DFT results

| Compound | System | Method | Remark | Result |
|---|---|---|---|---|
| amorphous Al2O3 with 7.2 OH per nm² | MoO2Cl2 adsorbed on a full inhibitor layer of hexamethyldisilazane (bound by SiMe3(NHSiMe3) + H* → SiC3H9* + SiC3H11N; 2.7 per nm²), less one molecule per cell,, 1.11 nm² cell | transition-state theory on rev-vdW-DF2//r2SCAN+rVV10 | not checked against measurements; one patch of a glass that a learned potential made; the slab has a lower form; with estimated vibrations | Arrhenius activation energy of molecular desorption at 400 °C 0.95 eV; log10[k_des,mol (s⁻¹)] at 250 °C 8.6; log10[k_des,mol (s⁻¹)] at 400 °C 10.7; log10[k_des,mol (s⁻¹)] at 550 °C 12.0 |
| bare (110) face of tungsten | ZrCl4 adsorbed, supercell area of 1.13 nm² | transition-state theory on rev-vdW-DF2//r2SCAN+rVV10 | this method missed its lab check on desorption; the adsorbed molecule has a nearly broken bond | Arrhenius activation energy of molecular desorption at 250 °C 2.92 eV; log10[k_des,mol (s⁻¹)] at 150 °C -17.2; log10[k_des,mol (s⁻¹)] at 250 °C -10.5; log10[k_des,mol (s⁻¹)] at 350 °C -6.0; log10[k_des,mol (s⁻¹)] at 450 °C -2.8 |
| dried amorphous SiO2 surface exposing strained Si sites (free OH density 1.4 nm⁻²) | (tert-butyl)phosphine adsorbed, supercell area of 1.45 nm² | transition-state theory on r2SCAN+rVV10 | not checked against measurements; one patch of a glass that a learned potential made; the slab has a lower form | Arrhenius activation energy of molecular desorption at 250 °C 1.14 eV; log10 of the prefactor of molecular desorption in s⁻¹ at 250 °C 17.4; log10[k_des,mol (s⁻¹)] at 150 °C 3.9; log10[k_des,mol (s⁻¹)] at 250 °C 6.5; log10[k_des,mol (s⁻¹)] at 350 °C 8.2; log10[k_des,mol (s⁻¹)] at 450 °C 9.4 |
| amorphous Si3N4, surface groups: 4.3 NH2/nm² + 4.3 NH/nm² | butanethiol adsorbed, supercell area of 1.16 nm² | transition-state theory on r2SCAN+rVV10 | not checked against measurements; one patch of a glass that a learned potential made; the slab has a lower form | Arrhenius activation energy of molecular desorption at 250 °C 0.67 eV; log10 of the prefactor of molecular desorption in s⁻¹ at 250 °C 17.4; log10[k_des,mol (s⁻¹)] at 150 °C 9.4; log10[k_des,mol (s⁻¹)] at 250 °C 10.9; log10[k_des,mol (s⁻¹)] at 350 °C 11.9; log10[k_des,mol (s⁻¹)] at 450 °C 12.7 |